Relaxed structures from a DFT study of the etch step (*N)2SiF2 + HF(g) + HF(g) → (*N)SiF3 + *NH + HF(g) (HF breaking the Si-N back bond, with a second HF as the proton's relay; once the site has reacted with 1 HF; the site also has a dative bond to *NH2) on β-Si3N4(0001) with 6.0 NH2 and 6.0 NH per nm²

They can include metastable forms and reference structures, such as a clean host or a free molecule. Learned potentials proposed many of the starting structures, and made any amorphous part.

A slab (F4H46N68Si45), relaxed in r2SCAN+rVV10 with the first 60 atoms held:
163
Lattice="13.1581 0 0 -6.5791 11.3953 0 0 0 27.5" pbc="T T F"
H 10.907 0.976 6
H 6.859 1.361 6
H 1.971 1.461 6
H 4.328 4.775 6
H 0.28 5.159 6
H 8.55 5.26 6
H -2.251 8.573 6
H 6.859 8.958 6
H 1.971 9.058 6
H 4.546 1.866 6.36
H -0.657 2.727 6.36
H 9.269 3.005 6.359
H -2.033 5.664 6.36
H 5.922 6.525 6.36
H 2.689 6.803 6.359
H 4.546 9.463 6.36
H -0.657 10.323 6.36
H -3.89 10.602 6.359
N 8.772 0 7.197
Si 10.487 0.212 7.197
Si 7.731 1.379 7.197
Si 1.52 2.207 7.197
N -0.203 2.392 7.197
N 4.609 2.426 7.197
N 8.752 2.779 7.197
N 2.193 3.798 7.197
Si 3.908 4.011 7.197
Si 1.152 5.177 7.197
Si 8.099 6.006 7.197
N -1.97 6.225 7.197
N 6.376 6.191 7.197
N 2.173 6.577 7.197
N -4.386 7.597 7.197
Si -2.672 7.809 7.197
Si 7.731 8.975 7.197
Si 1.52 9.804 7.197
N -0.203 9.989 7.197
N 4.609 10.023 7.197
N -4.406 10.375 7.197
N 4.386 0 8.649
N 10.985 1.02 8.649
N 1.97 1.372 8.649
N 6.783 1.406 8.649
Si 5.059 1.591 8.649
Si -1.152 2.42 8.649
Si 9.251 3.586 8.649
N -2.193 3.799 8.649
N 4.406 4.818 8.649
N 0.203 5.205 8.649
N 8.549 5.171 8.649
Si -1.52 5.389 8.649
Si 5.427 6.218 8.649
Si 2.672 7.384 8.649
N 4.386 7.597 8.649
N -2.173 8.617 8.649
N 1.97 8.969 8.649
N 6.782 9.003 8.649
Si 5.059 9.188 8.649
Si -1.152 10.017 8.649
Si -3.908 11.183 8.649
N 8.775 0.002 10.129
Si 10.493 0.196 10.1
Si 7.732 1.388 10.111
Si 1.52 2.218 10.083
N -0.212 2.403 10.1
N 4.616 2.411 10.101
N 8.767 2.788 10.102
N 2.196 3.802 10.11
Si 3.919 4 10.103
Si 1.163 5.191 10.097
Si 8.083 6.008 10.103
N -1.96 6.219 10.088
N 6.358 6.185 10.096
N 2.177 6.595 10.097
N 8.77 7.595 10.117
Si -2.67 7.804 10.104
Si 7.734 8.979 10.102
Si 1.504 9.805 10.103
N -0.22 9.99 10.096
N 4.62 10.011 10.098
N -4.404 10.386 10.097
N 1.952 1.38 11.532
Si -1.197 2.429 11.512
N 0.217 5.193 11.547
Si -1.498 5.408 11.547
N 6.789 8.99 11.549
N 4.381 0 11.647
N 11.009 1.004 11.564
N 6.795 1.409 11.566
Si 5.074 1.587 11.572
Si 9.24 3.614 11.558
N -2.189 3.815 11.641
N 4.394 4.806 11.553
N 8.539 5.187 11.559
Si 5.411 6.2 11.56
Si 2.663 7.404 11.563
N -2.185 8.608 11.554
N 1.953 8.978 11.555
Si 5.077 9.175 11.559
Si -1.171 10.002 11.56
Si -3.912 11.186 11.556
N 4.382 7.594 11.652
N 4.534 2.456 12.937
N 8.764 2.724 12.929
N 6.413 6.186 12.943
N -2.011 6.276 12.914
N -0.162 10.007 12.939
N 4.575 10.045 12.948
N -4.467 10.345 12.928
Si 10.462 0.206 13.015
Si 7.721 1.375 13.045
Si 1.61 2.233 12.966
N -0.177 2.428 13.013
Si 3.898 4.039 13.034
Si 1.135 5.191 13.025
Si 8.109 6.019 13.025
N 2.152 6.549 12.951
Si -2.69 7.839 13.041
Si 7.707 8.956 13.026
Si 1.532 9.806 13.021
N 8.77 0.003 13.144
N 2.173 3.809 13.116
N 8.765 7.605 13.149
H -0.364 3.317 13.529
H 2.901 6.487 13.645
H 4.136 9.406 13.614
H -0.517 10.653 13.641
H -0.674 1.731 13.66
H -2.275 5.648 13.666
H 6.054 6.824 13.651
H 4.41 1.907 13.787
H 9.051 3.186 13.784
H -4.088 10.706 13.793
F 1.971 1.336 14.218
N 11.161 0.995 14.403
N 4.245 4.933 14.45
N 0.106 5.028 14.378
N 6.734 8.858 14.439
N 2.116 9.007 14.432
N 6.833 1.311 14.49
N 8.616 5.181 14.461
N -2.192 8.513 14.529
H -0.506 5.783 14.644
H 1.811 8.064 14.623
H -1.24 8.837 14.611
H 6.066 9.587 14.628
H 5.212 5.121 14.665
H 6.046 1.858 14.806
H 7.962 4.513 14.848
H 10.654 1.745 14.854
H 11.552 0.395 15.116
H -2.814 9.108 15.053
H 7.212 0.762 15.245
H 0.425 4.483 15.176
H 8.93 5.798 15.198
H 3.758 4.55 15.263
H 7.211 8.561 15.279
H 2.121 9.568 15.273
F 4.352 1.669 15.736
H 3.648 2.35 16.054
F 0.533 2.826 16.073
H 1.524 2.964 16.239
F 2.807 3.272 16.376

A slab (F4H46N68Si45), relaxed in r2SCAN+rVV10 with the first 60 atoms held:
163
Lattice="13.1581 0 0 -6.5791 11.3953 0 0 0 27.5" pbc="T T F"
H 10.907 0.976 6
H 6.859 1.361 6
H 1.971 1.461 6
H 4.328 4.775 6
H 0.28 5.159 6
H 8.55 5.26 6
H -2.251 8.573 6
H 6.859 8.958 6
H 1.971 9.058 6
H 4.546 1.866 6.36
H -0.657 2.727 6.36
H 9.269 3.005 6.359
H -2.033 5.664 6.36
H 5.922 6.525 6.36
H 2.689 6.803 6.359
H 4.546 9.463 6.36
H -0.657 10.323 6.36
H -3.89 10.602 6.359
N 8.772 0 7.197
Si 10.487 0.212 7.197
Si 7.731 1.379 7.197
Si 1.52 2.207 7.197
N -0.203 2.392 7.197
N 4.609 2.426 7.197
N 8.752 2.779 7.197
N 2.193 3.798 7.197
Si 3.908 4.011 7.197
Si 1.152 5.177 7.197
Si 8.099 6.006 7.197
N -1.97 6.225 7.197
N 6.376 6.191 7.197
N 2.173 6.577 7.197
N -4.386 7.597 7.197
Si -2.672 7.809 7.197
Si 7.731 8.975 7.197
Si 1.52 9.804 7.197
N -0.203 9.989 7.197
N 4.609 10.023 7.197
N -4.406 10.375 7.197
N 4.386 0 8.649
N 10.985 1.02 8.649
N 1.97 1.372 8.649
N 6.783 1.406 8.649
Si 5.059 1.591 8.649
Si -1.152 2.42 8.649
Si 9.251 3.586 8.649
N -2.193 3.799 8.649
N 4.406 4.818 8.649
N 0.203 5.205 8.649
N 8.549 5.171 8.649
Si -1.52 5.389 8.649
Si 5.427 6.218 8.649
Si 2.672 7.384 8.649
N 4.386 7.597 8.649
N -2.173 8.617 8.649
N 1.97 8.969 8.649
N 6.782 9.003 8.649
Si 5.059 9.188 8.649
Si -1.152 10.017 8.649
Si -3.908 11.183 8.649
Si 10.502 0.195 10.105
Si 7.743 1.379 10.101
Si 1.508 2.192 10.126
N -0.221 2.411 10.104
N 4.621 2.419 10.093
N 8.759 2.786 10.093
Si 3.912 3.997 10.098
Si 1.16 5.181 10.099
Si 8.077 6.011 10.1
N -1.955 6.225 10.084
N 6.35 6.18 10.098
N 2.174 6.587 10.093
N 8.77 7.595 10.115
Si -2.669 7.808 10.103
Si 7.738 8.982 10.1
Si 1.507 9.803 10.103
N -0.214 9.99 10.091
N 4.629 10.012 10.099
N -4.384 10.374 10.091
N 2.207 11.391 10.128
N 2.19 3.786 10.16
Si -1.229 2.456 11.5
Si 9.209 3.617 11.547
N 4.361 4.812 11.55
Si -1.518 5.413 11.542
N -2.168 8.602 11.55
N 4.405 0.019 11.623
N 11.009 1.009 11.572
N 1.904 1.334 11.579
N 6.813 1.404 11.553
Si 5.101 1.597 11.551
N 10.928 3.834 11.611
N 0.208 5.179 11.554
N 8.513 5.184 11.552
Si 5.403 6.201 11.562
Si 2.67 7.402 11.551
N 4.386 7.6 11.646
N 1.95 8.97 11.556
N 6.804 9.005 11.553
Si 5.09 9.182 11.562
Si -1.163 10.005 11.555
Si -3.882 11.172 11.55
N 4.644 2.497 12.921
N 8.733 2.734 12.925
N 6.407 6.196 12.941
N -2.003 6.273 12.921
N 2.181 6.504 12.921
N -0.156 10.01 12.935
N 4.568 10.049 12.939
N -4.299 10.245 12.911
Si 10.465 0.209 13.029
Si 7.712 1.369 13.041
N -0.284 2.599 13.017
Si 3.904 4.015 13.019
Si 1.123 5.189 13.02
Si 8.103 6.007 13.024
Si -2.691 7.841 13.039
Si 7.744 8.957 13.019
Si 1.536 9.804 13.023
Si 1.414 1.876 13.15
N 8.767 7.583 13.144
N 8.766 0.005 13.165
N 2.119 3.706 13.295
H -0.379 3.551 13.41
H -2.34 5.646 13.646
H 2.93 6.451 13.615
H 6.054 6.847 13.641
H 4.176 9.411 13.63
H -0.521 10.641 13.645
H 4.392 1.901 13.702
H -0.901 2.061 13.677
H 9.237 3.035 13.749
F 0.532 0.585 13.775
H -4.101 10.727 13.778
F 2.566 1.448 14.223
N 11.031 1.041 14.449
H 2.148 3.688 14.4
N 4.248 4.979 14.393
N 0.135 5.097 14.419
N 8.642 5.179 14.448
N 6.764 8.912 14.43
N 2.11 8.981 14.423
N 6.773 1.304 14.472
N -2.167 8.476 14.542
H 5.225 5.149 14.575
H -0.498 5.855 14.622
H 1.806 8.038 14.61
H -1.188 8.72 14.6
H 6.162 9.703 14.6
H 6.097 1.991 14.771
H 8.081 4.405 14.777
H 11.799 0.607 14.944
H -2.715 9.203 14.977
H 10.333 1.364 15.102
H 0.608 4.741 15.249
H 3.767 4.683 15.238
H 8.842 5.806 15.216
H 7.166 0.813 15.26
H 7.255 8.642 15.272
H 2.159 9.529 15.269
F 2.187 3.651 15.85
H 3.358 2.869 16.105
F 4.245 2.444 16.183

A slab (F4H46N68Si45), relaxed in r2SCAN+rVV10 with the first 60 atoms held:
163
Lattice="13.1581 0 0 -6.5791 11.3953 0 0 0 27.5" pbc="T T F"
H 10.907 0.976 6
H 6.859 1.361 6
H 1.971 1.461 6
H 4.328 4.775 6
H 0.28 5.159 6
H 8.55 5.26 6
H -2.251 8.573 6
H 6.859 8.958 6
H 1.971 9.058 6
H 4.546 1.866 6.36
H -0.657 2.727 6.36
H 9.269 3.005 6.359
H -2.033 5.664 6.36
H 5.922 6.525 6.36
H 2.689 6.803 6.359
H 4.546 9.463 6.36
H -0.657 10.323 6.36
H -3.89 10.602 6.359
N 8.772 0 7.197
Si 10.487 0.212 7.197
Si 7.731 1.379 7.197
Si 1.52 2.207 7.197
N -0.203 2.392 7.197
N 4.609 2.426 7.197
N 8.752 2.779 7.197
N 2.193 3.798 7.197
Si 3.908 4.011 7.197
Si 1.152 5.177 7.197
Si 8.099 6.006 7.197
N -1.97 6.225 7.197
N 6.376 6.191 7.197
N 2.173 6.577 7.197
N -4.386 7.597 7.197
Si -2.672 7.809 7.197
Si 7.731 8.975 7.197
Si 1.52 9.804 7.197
N -0.203 9.989 7.197
N 4.609 10.023 7.197
N -4.406 10.375 7.197
N 4.386 0 8.649
N 10.985 1.02 8.649
N 1.97 1.372 8.649
N 6.783 1.406 8.649
Si 5.059 1.591 8.649
Si -1.152 2.42 8.649
Si 9.251 3.586 8.649
N -2.193 3.799 8.649
N 4.406 4.818 8.649
N 0.203 5.205 8.649
N 8.549 5.171 8.649
Si -1.52 5.389 8.649
Si 5.427 6.218 8.649
Si 2.672 7.384 8.649
N 4.386 7.597 8.649
N -2.173 8.617 8.649
N 1.97 8.969 8.649
N 6.782 9.003 8.649
Si 5.059 9.188 8.649
Si -1.152 10.017 8.649
Si -3.908 11.183 8.649
N 8.776 0.003 10.129
Si 10.493 0.196 10.102
Si 7.736 1.388 10.105
Si 1.519 2.217 10.083
N -0.213 2.403 10.101
N 4.617 2.413 10.098
N 8.768 2.788 10.101
N 2.196 3.803 10.115
Si 3.918 4.001 10.101
Si 1.161 5.192 10.098
Si 8.084 6.01 10.1
N -1.958 6.217 10.091
N 6.358 6.182 10.096
N 2.175 6.596 10.099
N 8.772 7.595 10.109
Si -2.67 7.804 10.106
Si 7.735 8.978 10.101
Si 1.503 9.807 10.104
N -0.221 9.993 10.097
N 4.617 10.01 10.096
N -4.404 10.388 10.099
N 1.961 1.385 11.53
Si -1.197 2.422 11.516
N 6.786 8.977 11.54
N 11.003 1.002 11.566
N 6.797 1.412 11.559
Si 5.077 1.581 11.558
Si 9.24 3.615 11.556
N 4.401 4.803 11.556
N 0.216 5.189 11.552
N 8.539 5.185 11.553
Si -1.502 5.41 11.555
Si 5.416 6.204 11.562
Si 2.661 7.411 11.561
N -2.186 8.608 11.555
N 1.954 8.984 11.557
Si 5.078 9.173 11.554
Si -1.171 10 11.563
Si -3.917 11.181 11.568
N 4.38 0.002 11.652
N -2.189 3.813 11.654
N 4.379 7.59 11.651
N 4.547 2.46 12.932
N 8.747 2.73 12.928
N -1.998 6.283 12.927
N 2.141 6.554 12.949
N -0.156 10.007 12.935
N 4.578 10.044 12.933
N -4.487 10.353 12.933
Si 10.474 0.2 13.032
Si 7.725 1.367 13.03
Si 1.61 2.231 12.963
N -0.172 2.409 13.016
Si 3.894 4.039 13.023
Si 1.133 5.192 13.026
Si 8.115 6.021 13.018
N 6.413 6.186 12.951
Si 7.697 8.958 13.025
Si 1.536 9.806 13.03
N 2.176 3.812 13.127
N 8.761 7.604 13.127
Si -2.694 7.847 13.05
N 8.772 0.007 13.163
H -0.361 3.289 13.544
H 6.087 6.878 13.63
H -0.701 1.713 13.657
H 4.346 1.845 13.711
H -2.307 5.654 13.662
H 2.87 6.544 13.66
H 4.251 9.41 13.659
H -0.542 10.595 13.668
H 9.161 3.1 13.773
H -4.128 10.662 13.833
F 2.086 1.386 14.214
N 11.179 0.968 14.406
N 4.278 4.918 14.443
N 0.13 5.009 14.4
N 8.654 5.189 14.445
N 6.714 8.828 14.435
N 2.099 9.007 14.446
N 6.76 1.338 14.454
N -2.236 8.539 14.534
H 5.232 5.186 14.624
H 6.164 2.12 14.675
H -0.521 5.728 14.674
H 1.747 8.091 14.675
H -1.278 8.811 14.684
H 6.206 9.664 14.694
H 8.049 4.462 14.803
H 10.708 1.689 14.932
H 11.789 0.432 15.027
H -2.877 9.123 15.057
H 0.457 4.454 15.182
H 8.9 5.817 15.2
H 7.294 8.583 15.231
H 7.202 0.966 15.282
H 3.786 4.648 15.283
H 2.192 9.586 15.268
F -4.252 10.487 15.851
H -5.146 10.954 15.914
F 0.22 0.141 15.958
H 0.262 1.5 16.002
F 0.19 2.501 15.951

A slab (F3H45N68Si45), relaxed in r2SCAN+rVV10 with the first 60 atoms held:
161
Lattice="13.1581 0 0 -6.5791 11.3953 0 0 0 27.5" pbc="T T F"
H 10.907 0.976 6
H 6.859 1.361 6
H 1.971 1.461 6
H 4.328 4.775 6
H 0.28 5.159 6
H 8.55 5.26 6
H -2.251 8.573 6
H 6.859 8.958 6
H 1.971 9.058 6
H 4.546 1.866 6.36
H -0.657 2.727 6.36
H 9.269 3.005 6.359
H -2.033 5.664 6.36
H 5.922 6.525 6.36
H 2.689 6.803 6.359
H 4.546 9.463 6.36
H -0.657 10.323 6.36
H -3.89 10.602 6.359
N 8.772 0 7.197
Si 10.487 0.212 7.197
Si 7.731 1.379 7.197
Si 1.52 2.207 7.197
N -0.203 2.392 7.197
N 4.609 2.426 7.197
N 8.752 2.779 7.197
N 2.193 3.798 7.197
Si 3.908 4.011 7.197
Si 1.152 5.177 7.197
Si 8.099 6.006 7.197
N -1.97 6.225 7.197
N 6.376 6.191 7.197
N 2.173 6.577 7.197
N -4.386 7.597 7.197
Si -2.672 7.809 7.197
Si 7.731 8.975 7.197
Si 1.52 9.804 7.197
N -0.203 9.989 7.197
N 4.609 10.023 7.197
N -4.406 10.375 7.197
N 4.386 0 8.649
N 10.985 1.02 8.649
N 1.97 1.372 8.649
N 6.783 1.406 8.649
Si 5.059 1.591 8.649
Si -1.152 2.42 8.649
Si 9.251 3.586 8.649
N -2.193 3.799 8.649
N 4.406 4.818 8.649
N 0.203 5.205 8.649
N 8.549 5.171 8.649
Si -1.52 5.389 8.649
Si 5.427 6.218 8.649
Si 2.672 7.384 8.649
N 4.386 7.597 8.649
N -2.173 8.617 8.649
N 1.97 8.969 8.649
N 6.782 9.003 8.649
Si 5.059 9.188 8.649
Si -1.152 10.017 8.649
Si -3.908 11.183 8.649
N 8.79 0.004 10.14
Si 10.511 0.204 10.115
Si 7.744 1.386 10.098
Si 1.506 2.205 10.114
N -0.224 2.412 10.119
N 4.607 2.416 10.087
N 8.761 2.789 10.093
N 2.19 3.784 10.147
Si 3.907 4.004 10.108
Si 1.154 5.182 10.11
Si 8.067 6.002 10.101
N -1.958 6.233 10.077
N 6.341 6.168 10.105
N 2.175 6.585 10.09
N 8.764 7.581 10.116
Si -2.678 7.81 10.097
Si 7.74 8.969 10.095
Si 1.514 9.806 10.103
N -0.209 9.994 10.089
N 4.627 10.014 10.098
N -4.357 10.337 10.083
N 1.821 1.249 11.544
Si 5.094 1.61 11.544
Si -1.21 2.479 11.539
Si 9.216 3.624 11.546
Si -1.513 5.43 11.537
Si 2.672 7.396 11.548
N -2.19 8.624 11.544
N 6.799 9.005 11.546
Si -1.158 10.007 11.548
Si -3.855 11.141 11.546
N 4.414 0.024 11.614
N 11.039 1.009 11.594
N 6.81 1.427 11.551
N 10.927 3.849 11.599
N 4.347 4.796 11.578
N 0.206 5.206 11.563
N 8.499 5.18 11.556
Si 5.391 6.177 11.573
N 4.387 7.59 11.64
N 1.956 8.971 11.554
Si 5.085 9.168 11.551
H 0.907 0.851 11.777
N 4.559 2.467 12.903
N 8.755 2.727 12.924
N -2.038 6.29 12.899
N 2.198 6.506 12.919
N -0.153 10.02 12.928
N 4.573 10.035 12.932
N -4.343 10.284 12.932
Si 10.474 0.193 13.039
Si 7.725 1.368 13.021
Si 3.794 3.985 13.041
Si 1.134 5.187 13.048
Si 8.098 6.016 13.022
N 6.4 6.193 12.953
Si -2.707 7.855 13.03
Si 7.727 8.969 13.018
Si 1.538 9.801 13.019
N -0.372 2.676 13.12
N 8.751 7.6 13.142
N 8.771 0.003 13.173
N 2.078 3.756 13.297
H -0.571 3.642 13.419
H 4.197 1.818 13.592
H -2.353 5.665 13.635
H 2.943 6.469 13.615
H 4.192 9.399 13.631
H -0.51 10.666 13.629
H -1.031 2.158 13.744
H 9.348 2.937 13.717
H 6.045 6.846 13.65
H -4.334 10.881 13.751
F 0.657 0.755 14.027
Si 1.313 2.299 13.971
N 6.732 1.319 14.425
N 4.272 4.891 14.434
N 8.661 5.193 14.438
N 0.086 5.276 14.405
N 6.752 8.931 14.436
N 2.098 8.971 14.422
N 11.003 0.982 14.492
H -0.511 6.075 14.542
N -2.176 8.506 14.528
F 2.706 1.619 14.555
H 6.05 2.047 14.574
H 5.257 5.063 14.575
H 1.795 8.02 14.572
H -1.194 8.748 14.554
H 6.139 9.714 14.604
H 8.16 4.366 14.728
H 11.862 0.665 14.923
H -2.707 9.287 14.887
H 10.305 1.182 15.191
H 8.82 5.806 15.226
H 7.164 1.016 15.285
H 3.816 4.606 15.29
H 0.378 4.83 15.261
H 7.263 8.686 15.273
H 2.083 9.505 15.279
F 0.745 2.786 15.42

A slab (F3H45N68Si45), relaxed in r2SCAN+rVV10 with the first 60 atoms held:
161
Lattice="13.1581 0 0 -6.5791 11.3953 0 0 0 27.5" pbc="T T F"
H 10.907 0.976 6
H 6.859 1.361 6
H 1.971 1.461 6
H 4.328 4.775 6
H 0.28 5.159 6
H 8.55 5.26 6
H -2.251 8.573 6
H 6.859 8.958 6
H 1.971 9.058 6
H 4.546 1.866 6.36
H -0.657 2.727 6.36
H 9.269 3.005 6.359
H -2.033 5.664 6.36
H 5.922 6.525 6.36
H 2.689 6.803 6.359
H 4.546 9.463 6.36
H -0.657 10.323 6.36
H -3.89 10.602 6.359
N 8.772 0 7.197
Si 10.487 0.212 7.197
Si 7.731 1.379 7.197
Si 1.52 2.207 7.197
N -0.203 2.392 7.197
N 4.609 2.426 7.197
N 8.752 2.779 7.197
N 2.193 3.798 7.197
Si 3.908 4.011 7.197
Si 1.152 5.177 7.197
Si 8.099 6.006 7.197
N -1.97 6.225 7.197
N 6.376 6.191 7.197
N 2.173 6.577 7.197
N -4.386 7.597 7.197
Si -2.672 7.809 7.197
Si 7.731 8.975 7.197
Si 1.52 9.804 7.197
N -0.203 9.989 7.197
N 4.609 10.023 7.197
N -4.406 10.375 7.197
N 4.386 0 8.649
N 10.985 1.02 8.649
N 1.97 1.372 8.649
N 6.783 1.406 8.649
Si 5.059 1.591 8.649
Si -1.152 2.42 8.649
Si 9.251 3.586 8.649
N -2.193 3.799 8.649
N 4.406 4.818 8.649
N 0.203 5.205 8.649
N 8.549 5.171 8.649
Si -1.52 5.389 8.649
Si 5.427 6.218 8.649
Si 2.672 7.384 8.649
N 4.386 7.597 8.649
N -2.173 8.617 8.649
N 1.97 8.969 8.649
N 6.782 9.003 8.649
Si 5.059 9.188 8.649
Si -1.152 10.017 8.649
Si -3.908 11.183 8.649
N 8.79 0.004 10.14
Si 10.511 0.204 10.115
Si 7.744 1.386 10.098
Si 1.506 2.205 10.114
N -0.224 2.412 10.119
N 4.607 2.416 10.087
N 8.761 2.789 10.093
N 2.19 3.785 10.147
Si 3.907 4.004 10.108
Si 1.154 5.182 10.11
Si 8.067 6.001 10.101
N -1.958 6.233 10.077
N 6.341 6.168 10.105
N 2.175 6.585 10.09
N 8.764 7.581 10.116
Si -2.678 7.81 10.097
Si 7.74 8.969 10.095
Si 1.514 9.806 10.103
N -0.209 9.994 10.089
N 4.627 10.014 10.098
N -4.357 10.337 10.083
N 1.822 1.249 11.543
Si 5.094 1.61 11.544
Si -1.21 2.479 11.539
Si 9.216 3.624 11.546
Si -1.513 5.43 11.537
Si 2.672 7.396 11.548
N -2.191 8.624 11.544
N 6.799 9.005 11.546
Si -1.158 10.007 11.548
Si -3.855 11.141 11.545
N 4.414 0.023 11.614
N 11.039 1.009 11.594
N 6.81 1.427 11.551
N 10.927 3.849 11.599
N 4.346 4.796 11.579
N 0.206 5.206 11.563
N 8.499 5.18 11.556
Si 5.39 6.177 11.573
N 4.387 7.59 11.64
N 1.956 8.971 11.554
Si 5.085 9.168 11.551
H 0.908 0.852 11.779
N 4.558 2.466 12.903
N 8.755 2.728 12.924
N -2.039 6.291 12.899
N 2.198 6.507 12.919
N -0.153 10.02 12.928
N 4.573 10.035 12.932
N -4.343 10.285 12.932
Si 10.474 0.193 13.04
Si 7.725 1.368 13.021
Si 3.793 3.985 13.042
Si 1.133 5.188 13.049
Si 8.098 6.016 13.022
N 6.4 6.193 12.953
Si -2.707 7.855 13.03
Si 7.727 8.969 13.018
Si 1.538 9.801 13.02
N -0.373 2.676 13.121
N 8.751 7.6 13.142
N 8.771 0.004 13.173
N 2.077 3.757 13.298
H -0.572 3.642 13.419
H 4.196 1.817 13.592
H -2.353 5.665 13.635
H 2.943 6.469 13.615
H 4.192 9.399 13.631
H -0.51 10.666 13.629
H -1.031 2.158 13.744
H 9.346 2.939 13.718
H 6.045 6.846 13.65
H -4.335 10.882 13.751
F 0.659 0.757 14.029
Si 1.312 2.301 13.974
N 6.732 1.319 14.425
N 4.272 4.891 14.435
N 8.661 5.194 14.438
N 0.086 5.278 14.405
N 6.752 8.931 14.436
N 2.099 8.972 14.422
N 11.004 0.981 14.492
H -0.512 6.077 14.542
N -2.176 8.506 14.528
F 2.706 1.624 14.56
H 6.049 2.047 14.574
H 5.257 5.063 14.575
H 1.795 8.021 14.573
H -1.194 8.748 14.554
H 6.138 9.714 14.604
H 8.158 4.369 14.731
H 11.862 0.664 14.923
H -2.707 9.287 14.887
H 10.306 1.182 15.192
H 8.822 5.809 15.225
H 7.163 1.016 15.285
H 3.816 4.606 15.29
H 0.377 4.833 15.262
H 7.263 8.686 15.273
H 2.084 9.506 15.279
F 0.743 2.788 15.422

A slab (F3H45N68Si45), relaxed in r2SCAN+rVV10 with the first 60 atoms held:
161
Lattice="13.1581 0 0 -6.5791 11.3953 0 0 0 27.5" pbc="T T F"
H 10.907 0.976 6
H 6.859 1.361 6
H 1.971 1.461 6
H 4.328 4.775 6
H 0.28 5.159 6
H 8.55 5.26 6
H -2.251 8.573 6
H 6.859 8.958 6
H 1.971 9.058 6
H 4.546 1.866 6.36
H -0.657 2.727 6.36
H 9.268 3.005 6.359
H -2.033 5.664 6.36
H 5.922 6.525 6.36
H 2.69 6.803 6.359
H 4.546 9.463 6.36
H -0.657 10.323 6.36
H -3.89 10.602 6.359
N 8.772 0 7.197
Si 10.487 0.212 7.197
Si 7.731 1.378 7.197
Si 1.52 2.207 7.197
N -0.203 2.392 7.197
N 4.609 2.426 7.197
N 8.752 2.779 7.197
N 2.193 3.798 7.197
Si 3.908 4.011 7.197
Si 1.152 5.177 7.197
Si 8.099 6.006 7.197
N -1.97 6.225 7.197
N 6.376 6.19 7.197
N 2.173 6.577 7.197
N -4.386 7.597 7.197
Si -2.672 7.809 7.197
Si 7.731 8.975 7.197
Si 1.52 9.804 7.197
N -0.203 9.989 7.197
N 4.609 10.023 7.197
N -4.406 10.375 7.197
N 4.386 0 8.649
N 10.985 1.02 8.649
N 1.97 1.372 8.649
N 6.782 1.406 8.649
Si 5.059 1.591 8.649
Si -1.152 2.42 8.649
Si 9.251 3.586 8.649
N -2.193 3.798 8.649
N 4.406 4.818 8.649
N 0.203 5.205 8.649
N 8.549 5.171 8.649
Si -1.52 5.39 8.649
Si 5.427 6.218 8.649
Si 2.672 7.384 8.649
N 4.386 7.597 8.649
N -2.173 8.617 8.649
N 1.97 8.969 8.649
N 6.782 9.003 8.649
Si 5.059 9.188 8.649
Si -1.152 10.017 8.649
Si -3.908 11.183 8.649
N 8.791 0.006 10.145
Si 10.514 0.206 10.119
Si 7.744 1.388 10.099
Si 1.511 2.203 10.102
N -0.217 2.398 10.12
N 4.634 2.426 10.088
N 8.764 2.789 10.094
N 2.19 3.792 10.149
Si 3.911 4.002 10.11
Si 1.156 5.185 10.109
Si 8.07 6.001 10.102
N -1.961 6.228 10.078
N 6.342 6.16 10.107
N 2.175 6.588 10.09
N 8.763 7.585 10.114
Si -2.679 7.806 10.097
Si 7.734 8.972 10.098
Si 1.516 9.807 10.103
N -0.208 9.986 10.091
N 4.625 10.013 10.099
N -4.391 10.363 10.09
N 2.018 1.337 11.489
Si 5.093 1.589 11.538
Si 9.232 3.617 11.546
Si -1.516 5.419 11.536
Si 2.678 7.399 11.544
N -2.193 8.617 11.544
N 6.794 8.988 11.546
Si -3.871 11.155 11.544
N 4.421 0 11.627
N 11.039 1.005 11.603
N 6.81 1.426 11.557
Si -1.174 2.453 11.56
N -2.211 3.829 11.605
N 4.344 4.792 11.592
N 0.206 5.212 11.563
N 8.513 5.176 11.555
Si 5.393 6.175 11.577
N 4.39 7.587 11.64
N 1.963 8.972 11.554
Si 5.086 9.167 11.551
Si -1.154 9.994 11.553
H 2.566 1.983 12.052
N 4.499 2.446 12.888
N 8.758 2.724 12.925
N -2.048 6.281 12.895
N 2.205 6.509 12.914
N -0.147 9.997 12.934
N 4.573 10.028 12.936
N -4.367 10.305 12.938
Si 10.475 0.186 13.042
Si 7.729 1.364 13.021
Si 1.12 5.21 13.05
Si 8.106 6.015 13.019
N 6.405 6.184 12.956
Si -2.709 7.849 13.028
Si 7.724 8.973 13.016
Si 1.544 9.794 13.022
Si 3.793 3.998 13.063
N 8.749 7.603 13.139
N -0.374 2.676 13.176
N 2.191 11.394 13.178
N 2.062 3.774 13.332
H -0.618 3.639 13.447
H 4.225 1.812 13.629
H -2.363 5.657 13.632
H 2.936 6.492 13.624
H 6.061 6.852 13.646
H 4.186 9.388 13.629
H -0.511 10.64 13.634
H 9.352 2.932 13.718
H -4.449 10.928 13.733
H -1.044 2.142 13.776
Si 1.28 2.394 14.14
F 0.743 0.827 14.175
N 6.726 1.324 14.421
N 8.672 5.192 14.437
N 0.079 5.337 14.405
N 6.749 8.923 14.435
N 2.113 8.969 14.425
N 11.005 0.966 14.502
N 4.298 4.876 14.457
H -0.529 6.135 14.503
N -2.183 8.502 14.526
H 6.071 2.074 14.588
H 5.282 5.073 14.568
H 1.787 8.03 14.602
H -1.202 8.748 14.557
H 6.118 9.693 14.601
H 8.171 4.364 14.724
F 2.711 1.823 14.763
H 11.844 0.621 14.949
H -2.718 9.287 14.872
H 10.303 1.189 15.19
H 8.824 5.806 15.226
H 7.146 0.997 15.278
H 3.868 4.578 15.321
H 0.373 4.944 15.285
H 7.267 8.694 15.273
H 2.135 9.519 15.272
F 0.656 2.913 15.539
